DFT results

RhBiSb [P21/c]; DFT-r2SCAN; interband contribution to ε2 at 0.5 eV: 40; interband contribution to ε2 at 0.75 eV: 37; interband contribution to ε2 at 1 eV: 38; interband contribution to ε2 at 1.25 eV: 30; interband contribution to ε2 at 1.5 eV: 27; interband contribution to ε2 at 2 eV: 25
Sr₂IrAu₃Sn₄ intermetallic [P4̄m2]; DFT-r2SCAN; Fermi-level density of states: 0.49 per eV per atom
calcium zinc manganese oxide (Ca₂ZnMnO₅) [Cmc2₁]; DFT-HSE06; largest absolute integrated magnetization in any Mn atomic sphere: 2.70 μB
barium lanthanum titanium oxide (BaLaTi₂O₆) [P4/mmm]; r2SCAN+U; titanium site moment: 0.35 μB
VSiP [C2/m]; DFT-r2SCAN; stiffness coefficient c44: 180 GPa; stiffness coefficient c55: 183 GPa; stiffness coefficient c66: 194 GPa; stiffness coefficient c15: 11.5 GPa; stiffness coefficient c25: -8.3 GPa; stiffness coefficient c35: 25.9 GPa
scandium iron palladium carbide (Sc₂FePdC) [P4/mmm]; DFT-r2SCAN; volume: 15.2 Å^3/atom
francium silver oxide (FrAgO) [I4/mmm]; DFT-HSE06; computed smallest direct gap: 2.47 eV; computed fundamental gap including spin–orbit effects: 2.44 eV; computed lowest direct energy gap with spin–orbit effects: 2.44 eV
manganese plutonium iodide (MnPuI₆) [P3̄1m]; r2SCAN+U+rVV10; VB1–VB2 splitting in the spin channel of the VBM: 0.00 eV
AuTeO₄ [C2/m]; DFT-r2SCAN; closest Te–O contact distance: 1.88 angstrom; closest Au–O contact distance: 1.97 angstrom
Ba3Ga4Ge2 [C2/m]; DFT-r2SCAN; CIE 1976 lightness: 71; a* value: 3; CIE b*: 3; C*ab: 4
barium lead sulfide (Ba₅PbS₆) [C2/m]; r2SCAN+rVV10; heat of formation: -2.15 eV/atom
manganese tungsten selenide (Mn₂WSe₄) [P1]; DFT-r2SCAN; modulus of rigidity: 21.2 GPa; tensile modulus: 52.8 GPa; Poisson's ratio ν: 0.24; crystal density: 6.59 g/cm3; bulk modulus: 34.1 GPa; AU: 1.4